Computed values

crystal	system	functional	remark	initial-state ΔBE(O 1s) vs. the O mean in the defect-free film [eV]	initial-state O 1s core-level binding energy shift relative to the same atom in the defect-free structure [eV]
InGaZnO4 (amorphous)	O atom (bonded to 1 In, 1 Ga and 1 Zn; 2.63 Å from the defect) at interstitial H (charge -1; as H on metal; nearest metals Ga at 1.8 Å, In at 2.0 Å, Zn at 2.3 Å, Ga at 2.9 Å and In at 3.2 Å)	r²SCAN	not checked against measurements; a learned potential made the glass; usually not the lowest form at this charge; includes a lasting rearrangement of the glass; without the cell's charged background, about 0.2 eV higher per unit of positive charge; with the core hole its sign may differ	0.16	-0.14